Calculated properties

B1 Ni3 Pt7 (#156) by r2SCAN meta-GGA → calculated E_gap 0.00 eV
Al4 Cu1 Ra1 Si2 (#166), (0001) surface by r2SCAN meta-GGA → specific surface energy 0.80 J m-2
Cs5 K24 (#217) by r2SCAN meta-GGA → ρ 1.09 g/cm³, decomposition energy (negative if stable) 6 meV atom⁻¹, cohesive energy per atom 0.82 eV atom⁻¹, electronic DOS g(EF) 0.81 per eV per atom
Al2Ge3Se2 (R-3m), (11-23) surface by r²SCAN+rVV10 → specific surface energy 0.96 J m-2
AuVO4 (C2/c) by r2SCAN meta-GGA → elastic shear modulus 18 GPa, Young's modulus of elasticity 43 GPa
As6 Ca10 O26 (#147) by HSE06 hybrid DFT → calculated E_gap 4.50 eV
InB4O6 (R-3) by r2SCAN meta-GGA → elastic shear modulus 19 GPa, Young's modulus of elasticity 49 GPa
Si2PNCl2 (P3) by r2SCAN meta-GGA → ρ 1.86 g/cm³, decomposition energy (negative if stable) 155 meV atom⁻¹, cohesive energy per atom 4.23 eV atom⁻¹
K3Ca12Bi4Se3I3Br6 (Pm-3n) by r2SCAN meta-GGA → ρ 4.13 g/cm³, decomposition energy (negative if stable) 75 meV atom⁻¹, cohesive energy per atom 3.54 eV atom⁻¹
Al2 Hf5 N3 (#166) by r2SCAN meta-GGA → calculated E_gap 0.00 eV
Ag2 Ca4 Na1 Te6 (#164) by r2SCAN meta-GGA → magnetic moment per atom 0.00 Bohr magnetons per atom
Ca2Zr3O8 (R-3m), (0001) surface by r2SCAN meta-GGA → IP 4.47 eV
O4 Sr1 Te1 (#60), (010) surface by r²SCAN+rVV10 (remark: about 1.4 eV more on a face of like energy) → electron affinity Eea calculated with a semilocal XC functional 2.70 eV, semilocal IP 5.92 eV
Ag1 As1 Br5 Ca2 Y1 (#166) by r²SCAN+rVV10 → ρ 4.23 g/cm³, decomposition energy (negative if stable) 29 meV atom⁻¹, cohesive energy per atom 4.12 eV atom⁻¹
As1 Sc3 Te1 (#62) by r2SCAN meta-GGA → ρ 5.06 g/cm³, decomposition energy (negative if stable) 16 meV atom⁻¹, cohesive energy per atom 4.67 eV atom⁻¹, electronic DOS g(EF) 0.75 per eV per atom
La2 Se5 Sr2 (#164) by r²SCAN+rVV10 → ρ 4.91 g/cm³, decomposition energy (negative if stable) 113 meV atom⁻¹, cohesive energy per atom 5.14 eV atom⁻¹
Ir1 La1 O3 (#62) by HSE06 hybrid DFT → calculated E_gap 2.30 eV
B7 Si1 Ti3 W1 (#63) by GGA-PBEsol → magnetic moment per atom 0.00 Bohr magnetons per atom
Sr3(BO3)As (P63/mmc) by r2SCAN meta-GGA → enthalpy of formation -2.61 eV atom⁻¹
V4Mo3Tc (I4/mmm), (213) surface by r2SCAN meta-GGA → specific surface energy 3.30 J m-2
Al2 Ru1 (#139), (001) surface by r2SCAN meta-GGA → work function φ 2.90 eV
Ir1 Li1 O6 Sr2 (#1) by r2SCAN meta-GGA (remark: the magnetic order is undecided) → highest magnetic moment on any atom 0.74 μ_B, spontaneous magnetization 0.16 T, energy advantage of parallel spin alignment over the best alternative arrangement 1 meV per magnetic atom
TbCrSi (Pnma) by r2SCAN meta-GGA → bulk modulus 83 GPa
trechmannite (AgAsS2) by r2SCAN meta-GGA → magnetic moment per atom 0.00 Bohr magnetons per atom